First-principles data

hydroxylated monoclinic HfO2(-111) surface (2.3 terminal OH/nm², 2.3 bridging OH/nm²), O atom (bonded to N, and to Hf of the surface) of intact adsorbed Co(CO)3(NO), at a coverage of 0.76/nm² by HSE06 ΔSCF on r2SCAN+rVV10 geometries (remark: its lab check passed, but had no case like this; a bond of the surface opens) => BE(O 1s) relative to E_vac of the surface prior to adsorption (single-line experimental calibration) 537.62 eV, O 1s BE shift from the substrate signal 2.43 eV
BP in F-43m, in tension along [100], other stresses relaxed by r2SCAN (remark: past the first instability in r2SCAN) => stiffness of the softest long-wavelength acoustic mode at a tensile strain of 30% -5.6 GPa
Ca-substituted ZnS in the zinc blende structure, with a Ca cation site fraction of 16.7%, fully relaxed, single Zn40Ca8S48 SQS by r2SCAN+rVV10 (remark: not checked against measurements) => energy above the wurtzite phase 10.0 meV per formula unit
the reaction CH2C(CH)CH2* → CH2CCH* + CH2* on Hf/N-terminated HfN(100) by rev-vdW-DF2 (remark: not checked against measurements) => reaction energy E_rxn, non-interacting separate adsorbates 0.79 eV